r2SCAN+rVV10 + transition-state theory with a kT/h prefactor run on silicon dangling bond with two N neighbors and one O neighbor, near the interface between Si(001) and Si4O5N2, 4.1 Å into the amorphous Si4O5N2 from interface 1, total charge 0, reaction: Si-Cl + H2O → Si-OH + HCl (remark: one path at one site in one model; an end point may not be fully relaxed; the path dips below its start; not checked against measurements) finished: base-10 logarithm of the zero-point-corrected forward rate in s⁻¹ at 125 °C = 4.3, base-10 logarithm of the zero-point-corrected forward rate in s⁻¹ at 400 °C = 8.1
HISS + transition-state theory with a kT/h prefactor run on O vacancy near the amorphous La2O3/amorphous SiO2 interface, 6.1 Å into the amorphous La2O3 from interface 1, total charge +1, reaction: H in the O vacancy → the vacancy + H on a nearby anion (remark: one path at one site in one model; may include a change elsewhere in the stack; a lower spin state wasn't relaxed; not checked against measurements) finished: base-10 logarithm of the zero-point-corrected forward rate in s⁻¹ at 125 °C = -18.9, base-10 logarithm of the zero-point-corrected forward rate in s⁻¹ at 400 °C = -5.7, log10 of the backward rate constant in s⁻¹, including ZPE correction, at 125 °C = 4.0, log10 of the backward rate constant in s⁻¹, including ZPE correction, at 400 °C = 7.9
HISS + transition-state theory with a kT/h prefactor run on O vacancy near the amorphous Al2O3/amorphous InGaZnO4 interface, 0.6 Å into the amorphous Al2O3 from interface 1, total charge +2, reaction: H in the O vacancy + H on a nearby anion → the vacancy + H2 (remark: one path at one site in one model; not checked against measurements) finished: base-10 logarithm of the zero-point-corrected forward rate in s⁻¹ at 125 °C = -3.7, base-10 logarithm of the zero-point-corrected forward rate in s⁻¹ at 400 °C = 3.3, log10 of the backward rate constant in s⁻¹, including ZPE correction, at 125 °C = 3.3, log10 of the backward rate constant in s⁻¹, including ZPE correction, at 400 °C = 7.5
HSE06 + transition-state theory with a kT/h prefactor run on interface between SiO2 and Si(001), Si dangling bond (backed by three Si, a centre of the Pb family) near the interface, 0.9 Å into the Si from interface 1, total charge +1, reaction: Si-H + H in a bond of the channel → bare Si + H2 (remark: one path at one site in one model; the H2 is bound to the site; may include a change elsewhere in the stack; this method missed its lab check) finished: base-10 logarithm of the zero-point-corrected forward rate in s⁻¹ at 125 °C = -1.7, base-10 logarithm of the zero-point-corrected forward rate in s⁻¹ at 400 °C = 4.5, log10 of the backward rate constant in s⁻¹, including ZPE correction, at 125 °C = 8.7, log10 of the backward rate constant in s⁻¹, including ZPE correction, at 400 °C = 10.6
HISS + transition-state theory with a kT/h prefactor run on normal Si–Si bond in the vicinity of the Si0.75Ge0.25(001)/SiO2 interface (Si0.75Ge0.25 at the in-plane lattice constant of Si), 1.6 Å into the Si0.75Ge0.25 from interface 1, total charge 0, reaction: among the atoms of Si-Si + H2O, a step that breaks Si-Si and O-H and forms Si-O, Si-H and Si-O (remark: one path at one site in one model; a more direct path may be much lower; not checked against measurements) finished: base-10 logarithm of the zero-point-corrected forward rate in s⁻¹ at 125 °C = -19.8, base-10 logarithm of the zero-point-corrected forward rate in s⁻¹ at 400 °C = -6.2, log10 of the backward rate constant in s⁻¹, including ZPE correction, at 125 °C = -17.2, log10 of the backward rate constant in s⁻¹, including ZPE correction, at 400 °C = -4.6
HSE06 + transition-state theory with a kT/h prefactor run on •C≡Si3 defect near the interface of SiO2 on polar-face 4H-SiC in model 2, 0.8 Å into the 4H-SiC from interface 2, the C face, (000-1), of 4H-SiC against SiO2, total charge 0, reaction: C• + H2 → C-H + H (remark: one path at one site in one model; this method missed its lab check) finished: base-10 logarithm of the zero-point-corrected forward rate in s⁻¹ at 125 °C = 1.4, base-10 logarithm of the zero-point-corrected forward rate in s⁻¹ at 400 °C = 6.3, log10 of the backward rate constant in s⁻¹, including ZPE correction, at 125 °C = 3.4, log10 of the backward rate constant in s⁻¹, including ZPE correction, at 400 °C = 7.5
LC-ωPBE + transition-state theory with a kT/h prefactor run on Ge dangling bond with three Ge back-bonds in the near-interface region of Ge(001) covered by GeO2, 0.9 Å into the Ge from interface 1, total charge 0, reaction: Ge• + H2 → Ge-H + H (remark: one path at one site in one model; not checked against measurements) finished: base-10 logarithm of the zero-point-corrected forward rate in s⁻¹ at 125 °C = -1.6, base-10 logarithm of the zero-point-corrected forward rate in s⁻¹ at 400 °C = 4.5
HISS + transition-state theory with a kT/h prefactor run on O vacancy near the amorphous Al2O3/amorphous InGaZn4O7 interface, 6.7 Å into the amorphous InGaZn4O7 from interface 2, total charge +1, reaction: H in the O vacancy → the vacancy + H on a nearby anion (remark: one path at one site in one model; not checked against measurements) finished: base-10 logarithm of the zero-point-corrected forward rate in s⁻¹ at 125 °C = -8.5, base-10 logarithm of the zero-point-corrected forward rate in s⁻¹ at 400 °C = 0.5
r2SCAN + transition-state theory with a kT/h prefactor run on V_O near the a-Al2O3/β-Ga2O3(-201) interface, 1.1 Å into the β-Ga2O3 from interface 1, total charge 0, reaction: the O vacancy + H2 → 2 H on its cations (remark: one path at one site in one model; not checked against measurements) finished: base-10 logarithm of the zero-point-corrected forward rate in s⁻¹ at 125 °C = 10.9, base-10 logarithm of the zero-point-corrected forward rate in s⁻¹ at 400 °C = 12.0, log10 of the backward rate constant in s⁻¹, including ZPE correction, at 125 °C = -4.0, log10 of the backward rate constant in s⁻¹, including ZPE correction, at 400 °C = 3.1
HISS + transition-state theory with a kT/h prefactor run on near-interface regular oxygen atom, a-HfO2 on a-In3GaZn2O8, 6.4 Å into the amorphous In3GaZn2O8 from interface 1, total charge +1, reaction: O-H → H on another O, sought towards the channel's middle (remark: one path at one site in one model; an end point may not be fully relaxed; may include a change elsewhere in the stack; not checked against measurements) finished: base-10 logarithm of the zero-point-corrected forward rate in s⁻¹ at 125 °C = 9.0, base-10 logarithm of the zero-point-corrected forward rate in s⁻¹ at 400 °C = 10.8
HISS + transition-state theory with a kT/h prefactor run on near-interfacial oxygen vacancy in the Al2O3/Al0.25Ga0.75N(0001) system, 0.8 Å into the amorphous Al2O3 from interface 1, the Ga face, (0001), of Al0.25Ga0.75N against Al2O3, total charge +2, reaction: H in the O vacancy + H on a nearby anion → the vacancy + H2 (remark: one path at one site in one model; not checked against measurements) finished: base-10 logarithm of the zero-point-corrected forward rate in s⁻¹ at 125 °C = -1.5, base-10 logarithm of the zero-point-corrected forward rate in s⁻¹ at 400 °C = 4.6
HISS + transition-state theory with a kT/h prefactor run on a Si dangling bond (backed by two Ge and one O) near the interface of HfO2/SiO2 on Si0.75Ge0.25(001) strained to Si, 0.4 Å into the Si0.75Ge0.25 from interface 4, the lower (001) face of Si0.75Ge0.25 against SiO2, total charge 0, reaction: Si• + H2O → Si-OH + H (remark: one path at one site in one model; the molecule starts bonded to another atom; the released atom ends up bonded, not free; more than one step, with one saddle converged; not checked against measurements) finished: base-10 logarithm of the zero-point-corrected forward rate in s⁻¹ at 125 °C = -9.1, base-10 logarithm of the zero-point-corrected forward rate in s⁻¹ at 400 °C = 0.1
HISS + transition-state theory with a kT/h prefactor run on O vacancy near the amorphous HfO2/amorphous InGaZn4O7 interface, 1.8 Å into the amorphous HfO2 from interface 2, total charge +2, reaction: H in the O vacancy + H on a nearby anion → the vacancy + H2 (remark: one path at one site in one model; not checked against measurements) finished: base-10 logarithm of the zero-point-corrected forward rate in s⁻¹ at 125 °C = -0.7, base-10 logarithm of the zero-point-corrected forward rate in s⁻¹ at 400 °C = 5.1
HSE06 + transition-state theory with a kT/h prefactor run on an O vacancy near the interface of monoclinic HfO2(001) on amorphous SiO2, 0.5 Å into the monoclinic HfO2 from interface 2, total charge +1, reaction: H in the O vacancy → the vacancy + H on a nearby anion (remark: one path at one site in one model; not checked against measurements) finished: base-10 logarithm of the zero-point-corrected forward rate in s⁻¹ at 125 °C = -17.7, base-10 logarithm of the zero-point-corrected forward rate in s⁻¹ at 400 °C = -4.9, log10 of the backward rate constant in s⁻¹, including ZPE correction, at 125 °C = 9.1, log10 of the backward rate constant in s⁻¹, including ZPE correction, at 400 °C = 10.9
HSE06 + transition-state theory with a kT/h prefactor run on model 2 of the a-SiO2/a-InGaZnO4 interface with a nearby oxygen vacancy, 1.8 Å into the amorphous SiO2 from interface 2, total charge 0, reaction: the O vacancy + H2 → 2 H on its cations (remark: one path at one site in one model; may include a change elsewhere in the stack; not checked against measurements) finished: base-10 logarithm of the zero-point-corrected forward rate in s⁻¹ at 125 °C = -10.1, base-10 logarithm of the zero-point-corrected forward rate in s⁻¹ at 400 °C = -0.4, log10 of the backward rate constant in s⁻¹, including ZPE correction, at 125 °C = -11.4, log10 of the backward rate constant in s⁻¹, including ZPE correction, at 400 °C = -1.2
HISS + transition-state theory with a kT/h prefactor run on arsenic dangling bond backed by two gallium atoms in the vicinity of the interface of Al2O3 with arsenic-terminated GaAs(001), 0.7 Å into the GaAs from interface 1, the upper As-terminated (001) face of GaAs against Al2O3, total charge 0, reaction: As-H → bare As + H in a nearby bond (remark: one path at one site in one model; the bonds that change differ from those named; not checked against measurements) finished: base-10 logarithm of the zero-point-corrected forward rate in s⁻¹ at 125 °C = -9.2, base-10 logarithm of the zero-point-corrected forward rate in s⁻¹ at 400 °C = 0.1, log10 of the backward rate constant in s⁻¹, including ZPE correction, at 125 °C = 5.2, log10 of the backward rate constant in s⁻¹, including ZPE correction, at 400 °C = 8.6
r2SCAN + transition-state theory with a kT/h prefactor run on O vacancy near the amorphous Al2O3/amorphous In3GaZn2O8 interface, 2.4 Å into the amorphous In3GaZn2O8 from interface 2, total charge 0, reaction: the O vacancy + H2 → 2 H on its cations (remark: one path at one site in one model; not checked against measurements) finished: base-10 logarithm of the zero-point-corrected forward rate in s⁻¹ at 125 °C = -2.7, base-10 logarithm of the zero-point-corrected forward rate in s⁻¹ at 400 °C = 3.9, log10 of the backward rate constant in s⁻¹, including ZPE correction, at 125 °C = 2.8, log10 of the backward rate constant in s⁻¹, including ZPE correction, at 400 °C = 7.1
RPBE + transition-state theory with a kT/h prefactor run on regular Ga-O bond near the interface of amorphous SiO2 on β-Ga2O3(010), 1.5 Å into the β-Ga2O3 from interface 1, total charge 0, reaction: Ga-O + H2 → Ga-H + H-O (remark: one path at one site in one model; not checked against measurements) finished: base-10 logarithm of the zero-point-corrected forward rate in s⁻¹ at 125 °C = -2.0, base-10 logarithm of the zero-point-corrected forward rate in s⁻¹ at 400 °C = 4.3, log10 of the backward rate constant in s⁻¹, including ZPE correction, at 125 °C = 2.7, log10 of the backward rate constant in s⁻¹, including ZPE correction, at 400 °C = 7.1
LC-ωPBE + transition-state theory with a kT/h prefactor run on an N dangling bond (backed by two Si) near the interface of Si3N4 on Si(001), 0.4 Å into the Si from interface 1, total charge 0, reaction: N• + H2 → N-H + H (remark: one path at one site in one model; the released atom ends up bonded, not free; the reactants have a lower arrangement; not checked against measurements) finished: base-10 logarithm of the zero-point-corrected forward rate in s⁻¹ at 125 °C = 7.1, base-10 logarithm of the zero-point-corrected forward rate in s⁻¹ at 400 °C = 9.7
RPBE + transition-state theory with a kT/h prefactor run on regular Si-O bond near the interface of orthorhombic Hf0.5Zr0.5O2(100) on amorphous SiO2, 0.6 Å into the amorphous SiO2 from interface 1, total charge 0, reaction: among the atoms of Si-O + HF, a step that breaks Hf-O, Hf-O, Si-O, Si-F and O-H and forms Hf-O, Hf-O, Si-F, Si-O and O-H (remark: one path at one site in one model; a more direct path may be much lower; may include a change elsewhere in the stack; more than one step, with one saddle converged; not checked against measurements) finished: base-10 logarithm of the zero-point-corrected forward rate in s⁻¹ at 125 °C = -10.5, base-10 logarithm of the zero-point-corrected forward rate in s⁻¹ at 400 °C = -0.7, log10 of the backward rate constant in s⁻¹, including ZPE correction, at 125 °C = 10.7, log10 of the backward rate constant in s⁻¹, including ZPE correction, at 400 °C = 11.8
HISS + transition-state theory with a kT/h prefactor run on Si dangling bond back-bonded to three N atoms near the Si3N4/GaN(1-100) interface, 5.0 Å into the amorphous Si3N4 from interface 2, total charge 0, reaction: Si• + H2 → Si-H + H (remark: one path at one site in one model; the bonds that change differ from those named; the released atom ends up bonded, not free; an end point may not be fully relaxed; not checked against measurements) finished: base-10 logarithm of the zero-point-corrected forward rate in s⁻¹ at 125 °C = 9.6, base-10 logarithm of the zero-point-corrected forward rate in s⁻¹ at 400 °C = 11.2
r2SCAN + transition-state theory with a kT/h prefactor run on an O vacancy near the interface of amorphous Al2O3 on amorphous InGa3Zn2O8, 0.4 Å into the amorphous Al2O3 from interface 2, total charge +1, reaction: H in the O vacancy → the vacancy + H on a nearby anion (remark: one path at one site in one model; not checked against measurements) finished: base-10 logarithm of the zero-point-corrected forward rate in s⁻¹ at 125 °C = -8.6, base-10 logarithm of the zero-point-corrected forward rate in s⁻¹ at 400 °C = 0.4
HISS + transition-state theory with a kT/h prefactor run on N-Ga3 dangling bond near the polar Al0.25Ga0.75N/SiO2 interfaces, 0.9 Å into the Al0.25Ga0.75N from interface 2, the N face, (000-1), of Al0.25Ga0.75N against SiO2, total charge +1, reaction: N-H + H on an anion → bare N + H2 (remark: one path at one site in one model; a lower spin state wasn't relaxed; not checked against measurements) finished: base-10 logarithm of the zero-point-corrected forward rate in s⁻¹ at 125 °C = -65.7, base-10 logarithm of the zero-point-corrected forward rate in s⁻¹ at 400 °C = -33.3
HISS + transition-state theory with a kT/h prefactor run on vacant O site near the interface of the HfO2/SiO2 stack on the (110) face of Si, 1.9 Å into the amorphous SiO2 from interface 1, the upper (110) face of Si against SiO2, total charge 0, reaction: Si-Si + H2 → Si-H + H-Si (remark: one path at one site in one model; not checked against measurements) finished: base-10 logarithm of the zero-point-corrected forward rate in s⁻¹ at 125 °C = -9.9, base-10 logarithm of the zero-point-corrected forward rate in s⁻¹ at 400 °C = -0.3, log10 of the backward rate constant in s⁻¹, including ZPE correction, at 125 °C = -16.0, log10 of the backward rate constant in s⁻¹, including ZPE correction, at 400 °C = -4.0
r2SCAN + transition-state theory with a kT/h prefactor run on vacant O site near the interface of the Hf0.5Zr0.5O2/SiO2 stack on the (001) face of Si, 0.1 Å into the amorphous SiO2 from interface 2, the first interface of SiO2 with Hf0.5Zr0.5O2, total charge +2, reaction: H in the O vacancy + H on a nearby anion → the vacancy + H2 (remark: one path at one site in one model; not checked against measurements) finished: base-10 logarithm of the zero-point-corrected forward rate in s⁻¹ at 125 °C = 9.5, base-10 logarithm of the zero-point-corrected forward rate in s⁻¹ at 400 °C = 11.1, log10 of the backward rate constant in s⁻¹, including ZPE correction, at 125 °C = -3.1, log10 of the backward rate constant in s⁻¹, including ZPE correction, at 400 °C = 3.7
r2SCAN + transition-state theory with a kT/h prefactor run on near-interface regular oxygen atom, a-HfO2 on a-InGaZnO4, 1.4 Å into the amorphous InGaZnO4 from interface 1, total charge +1, reaction: O-H → H on another O, sought towards the channel's middle (remark: one path at one site in one model; not checked against measurements) finished: base-10 logarithm of the zero-point-corrected forward rate in s⁻¹ at 125 °C = 8.6, base-10 logarithm of the zero-point-corrected forward rate in s⁻¹ at 400 °C = 10.6
r2SCAN + transition-state theory with a kT/h prefactor run on near-interface regular Hf–O bond, a-HfO2 on a-InGa3Zn2O8, 3.0 Å into the amorphous HfO2 from interface 1, total charge 0, reaction: Hf-O + H2O → Hf-OH + H-O (remark: one path at one site in one model; a route with other bond changes is lower; may include a change elsewhere in the stack; the reactants have a lower arrangement; not checked against measurements) finished: base-10 logarithm of the zero-point-corrected forward rate in s⁻¹ at 125 °C = -0.8, base-10 logarithm of the zero-point-corrected forward rate in s⁻¹ at 400 °C = 5.0
r2SCAN + transition-state theory with a kT/h prefactor run on Al-N3 dangling bond near the polar Al0.25Ga0.75N/Si3N4 interfaces, 0.7 Å into the Al0.25Ga0.75N from interface 1, the metal face, (0001), of Al0.25Ga0.75N against Si3N4, total charge 0, reaction: among the atoms of Al-H + HF, a step that breaks Al-H and N-H and forms H-H (remark: one path at one site in one model; a more direct path may be much lower; not checked against measurements) finished: base-10 logarithm of the zero-point-corrected forward rate in s⁻¹ at 125 °C = 11.0, base-10 logarithm of the zero-point-corrected forward rate in s⁻¹ at 400 °C = 12.0, log10 of the backward rate constant in s⁻¹, including ZPE correction, at 125 °C = 7.6, log10 of the backward rate constant in s⁻¹, including ZPE correction, at 400 °C = 10.0
HISS + transition-state theory with a kT/h prefactor run on silicon dangling bond with two N neighbors and one O neighbor, near the interface between Si(001) and Si2N2O, 3.5 Å into the amorphous Si2N2O from interface 1, total charge 0, reaction: Si-H + H2O → Si-OH + H2 (remark: one path at one site in one model; not checked against measurements) finished: base-10 logarithm of the zero-point-corrected forward rate in s⁻¹ at 125 °C = -8.6, base-10 logarithm of the zero-point-corrected forward rate in s⁻¹ at 400 °C = 0.4, log10 of the backward rate constant in s⁻¹, including ZPE correction, at 125 °C = -11.9, log10 of the backward rate constant in s⁻¹, including ZPE correction, at 400 °C = -1.5
RPBE + transition-state theory with a kT/h prefactor run on near-interface regular Al–O bond, a-Al2O3 on a-SiO2, 0.6 Å into the amorphous Al2O3 from interface 1, total charge 0, reaction: Al-O + H2 → Al-H + H-O (remark: one path at one site in one model; not checked against measurements) finished: base-10 logarithm of the zero-point-corrected forward rate in s⁻¹ at 125 °C = -11.9, base-10 logarithm of the zero-point-corrected forward rate in s⁻¹ at 400 °C = -1.5, log10 of the backward rate constant in s⁻¹, including ZPE correction, at 125 °C = 3.8, log10 of the backward rate constant in s⁻¹, including ZPE correction, at 400 °C = 7.8
HSE06 + transition-state theory with a kT/h prefactor run on O vacancy near the interface of a-Al2O3 on In2O3(001) in the bixbyite (Ia-3) structure, 0.0 Å into the bixbyite In2O3 from interface 1, total charge +1, reaction: H in the O vacancy → the vacancy + H on a nearby anion (remark: one path at one site in one model; not checked against measurements) finished: base-10 logarithm of the zero-point-corrected forward rate in s⁻¹ at 125 °C = -11.1, base-10 logarithm of the zero-point-corrected forward rate in s⁻¹ at 400 °C = -1.0
RPBE + transition-state theory with a kT/h prefactor run on near-interface trivalent silicon (two Si back bonds, one O back bond), HfO2 on Si(001), 0.4 Å into the Si from interface 1, the upper (001) face of Si against HfO2, total charge 0, reaction: Si-H → bare Si + H on a nearby anion (remark: one path at one site in one model; the same calculation in HSE06 missed its lab check) finished: base-10 logarithm of the zero-point-corrected forward rate in s⁻¹ at 125 °C = -5.9, base-10 logarithm of the zero-point-corrected forward rate in s⁻¹ at 400 °C = 2.0